According to r2SCAN+rVV10, orthorhombic La3AuO (Pnma, #62) has a N(EF) with SOC of 0.59 per eV per atom.
According to r²SCAN, tetragonal Ba4Zn4N (I4/mmm, #139) has a lightness (L*) of 66, an a* coordinate in CIELAB color space of -4, a CIE 1976 b* coordinate of -1 and a chroma C* of 4.
At the r²SCAN level, cubic Rb2CaNpO6 (Fm-3m, #225) shows a small-sphere absorption in water over the 400–700 nm range of 8.3 μm²/μm³ and a small-sphere absorption in water over the 700–1350 nm range of 0.81 μm²/μm³.
At the r²SCAN level, ScNbSb (Pnma) shows an ωp of 2.79 eV, a √⟨v_F²⟩ of 3.73 ×10⁵ m/s, a resistivity–mean free path product (ρλ) of 24.1 ×10⁻¹⁶ Ω m², a minimum plasma frequency of 2.18 eV, a max. plasma freq. of 3.33 eV and a product of bulk resistivity and mean free path (ρ0λ) along the optimal axis of 16.2 ×10⁻¹⁶ Ω m².